* CuSiAsTe [No. 160]: HSE06 ΔHf -0.1 eV/atom